Calculations on the recoil ejection of HfF from the surface of initially bare monoclinic HfO2(-111), then modified (O replaced by 2 F: 0.8 per nm²) (kick along the outward normal to the group HfF as a whole with ligands that it shared with its neighbours, which has 5 Hf-O, 1 Hf-F and 1 F-Hf bonds to the surface and whose Hf lies 1.23 Å below the highest atom, 1.31 nm² cell at 0 K, one trajectory after a recoil of 19.28 eV) with r²SCAN molecular dynamics (remark: may be off, as the trajectory didn't conserve energy well) yield a magnetization integrated over the atomic spheres of the HfF at 146.69 fs of 0.00 Bohr magnetons, a magnetization integrated over the atomic spheres of the HfF at 186.24 fs of 0.00 Bohr magnetons, a magnetization integrated over the atomic spheres of the HfF at 226.66 fs of 0.00 Bohr magnetons, a magnetization integrated over the atomic spheres of the HfF at 275.3 fs of 0.00 Bohr magnetons and a magnetization integrated over the atomic spheres of the HfF at 327.47 fs of 0.00 Bohr magnetons.